Ru5Ta in C2/c, neutral point defect Ru(Ta), Ru-rich limit, 36-atom supercell / DFT (PBEsol) / defect formation enthalpy ΔH_f 0.41 eV
InTi8(001) surface in I4/mmm, 7.8 Å thick film / SG4 (remark: doubtful: it includes the strain energy of another functional's geometry) / surface formation energy 1.90 J/m^2